Simulation summary

Within r2SCAN meta-GGA, trigonal Cs₂TiF₆ (P3̄m1) is found to have a calculated band-gap energy of 5.56 eV.